Simulation summary

With r²SCAN, we obtain for IrLaAsO (P4/nmm) an electric field gradient Vzz at Ir of 2.90 ×10²¹ V/m² and an Ir-site field-gradient asymmetry parameter of 0.00. With r2SCAN+rVV10, we obtain for PbTl2S2 (P-3m1) an electric field gradient Vzz at Pb of -0.07 ×10²¹ V/m² and a Pb-site field-gradient asymmetry parameter of 0.00. Calculations on NiPt6Au (P4/mmm) with r²SCAN yield an electric field gradient Vzz at Au of 2.24 ×10²¹ V/m² and an Au-site field-gradient asymmetry parameter of 0.00. With r²SCAN, we obtain for V2Ru5Ir (Amm2) an electric field gradient Vzz at Ir of -1.27 ×10²¹ V/m², an Ir-site field-gradient asymmetry parameter of 0.24, an Ir quadrupolar coupling magnitude of 25.1 MHz and a highest-frequency Ir NQR line of 12.6 MHz.